Within RPBE//rev-vdW-DF2, the reaction Ir(CH2CHCHCH2)(Cp)* → Ir(Cp)* + CH2CHCHCH2* on Ir(211) precovered with 5.5 H per nm² (simulation cell of 1.82 nm² in the surface plane) is found to have an intrinsic activation energy of the surface step, from the adsorbed reactant of 0.17 eV, an apparent activation barrier, referenced to the gas-phase reactant of -1.02 eV and a transition-state energy relative to that on the clean surface, both referenced to the gas phase of 0.68 eV.
Within RPBE//rev-vdW-DF2, the dissociation of adsorbed NH into adsorbed H and N on NH-covered Rh(211) (precoverage 9.4 nm⁻²) (simulation cell of 1.07 nm² in the surface plane) is found to have an intrinsic activation energy of the surface step, from the adsorbed reactant of 1.03 eV and a transition-state energy relative to that on the clean surface, both referenced to the gas phase of 1.33 eV.
the elementary step (CH3)3CNH2* → (CH3)3CNH* + H* on PF3-covered Mo(110) with 3.6 preadsorbed PF3 per nm² (simulation cell of 1.12 nm² in the surface plane) was studied in r2SCAN+rVV10//rev-vdW-DF2 (remark: the same calculation in rev-vdW-DF2 missed its lab check on clean surfaces' barriers), where its intrinsic activation energy of the surface step, from the adsorbed reactant equals 0.83 eV and its transition-state energy relative to that on the clean surface, both referenced to the gas phase equals -0.20 eV.
Within r2SCAN+rVV10//rev-vdW-DF2, Al(N,N'-diisopropylacetamidinate)(C2H5)2* → Al(C2H5)2* + N,N'-diisopropylacetamidinate* on Al-terminated NiAl(100) (iPr-amd: N,N'-diisopropylacetamidinate) (remark: the same calculation in rev-vdW-DF2 missed its lab check; a bond is so stretched that an adsorbate may be little more than its pieces) is found to have an intrinsic activation energy of the surface step, from the adsorbed reactant of 0.55 eV.